Calculations on the neutral palladium vacancy (next to 4 Se and 2 Sn) in trigonal Pd2SnSe3 (space group P-3) (supercell size: 36 atoms) with r2SCAN yield a density of states within about 0.4 eV of the Fermi level of 0.403 states/eV per atom.

Calculations on Ge substituting for Ga in ZnGa2Se4 (space group P-42m) (1 in 8) with SCAN+rVV10 yield a net spin moment of the cell of 0.925 μB and a largest spin moment on one atom of 0.122 μB.

With HSE06, we obtain for tetragonal Ba3Ni2O6 (space group I4/mmm) a density of states within about 0.4 eV of the Fermi level of 0.228 states/eV per atom, a spin polarisation near the Fermi level of 79.62 % and a largest spin moment on one atom of 1.204 μB.

Calculations on monoclinic Rb2K2AuBr2Cl (space group P2/m) with r2SCAN yield an elastic Debye temperature of 144.6 K.

Calculations on the neutral sulfur vacancy (site 1 of 5) in monoclinic W3MoS5Te3 (space group Pm) (24-atom simulation cell, with respect to the elemental phases) with r2SCAN+rVV10 yield a formation energy of 3.80 eV.

With HSE12s, we obtain for tetragonal Ir2NiO6(0 0 1) (space group P42/mnm) (d_slab = 4.6 Å) (remark: doubtful) a calculated band gap of 1.55 eV.

Calculations on tetragonal Ta3Ag2 (space group I4/mmm) with EAM (force field) (remark: doubtful: it relaxed to a cell whose proportions differ from the given one's by over 8%) yield a volume of 18.3 Å³/atom.

With LDA, we obtain for hexagonal Mg14MnGa (space group P-6m2) a density of states within about 0.4 eV of the Fermi level of 0.478 states/eV per atom, a spin polarisation near the Fermi level of -25.09 % and a largest spin moment on one atom of 3.501 μB.

Calculations on a rhodium atom occupying a lutetium lattice site in monoclinic LuVO4 (space group C2/c) (1 out of 4) with vdW-DF-cx yield a net spin moment of the cell of 3.967 μB and a largest spin moment on one atom of 2.533 μB.

With MACE-MPA-0 (machine-learned potential), we obtain for Sc4ZrAg5 (space group P4/mmm) a volume of 20.5 Å³/atom.

Calculations on orthorhombic ScPtIn2 (space group Cmcm) with PET-MAD-S 1.6 (machine-learned potential) yield a lowest optical phonon at the zone centre (negative if imaginary) of 65.59 cm⁻¹.

Calculations on Sr substituting for Mo in A15 Mo3Ge (space group Pm-3n) (1 in 24) with HSE06 yield a density of states within about 0.4 eV of the Fermi level of 0.404 states/eV per atom.

Calculations on rutile RuO2(1 1 0) (d_slab = 12.6 Å) with HSE06 (remark: doubtful: it includes the strain energy of another functional's geometry) yield a surface energy of 1.63 J/m2.

Calculations on the (110) surface of Ta3In (space group P4/mmm) (12.1 Å film) with BLYP yield a density of states within about 0.2 eV of the Fermi level of 0.772 states/eV per atom.

Calculations on a neutral Sc-on-Rh antisite (site 2 of 2) in LaSc5Rh4 (space group P4/mmm) (40-atom cell, from the pure elements) with MS-B86bl (remark: doubtful: it includes the strain energy of another functional's geometry) yield a formation energy of 3.26 eV.

With HSE06, we obtain for a vanadium atom occupying a titanium lattice site in orthorhombic K2TiO3 (space group Cmcm) (1 out of 6) a substitution energy of 1.56 eV.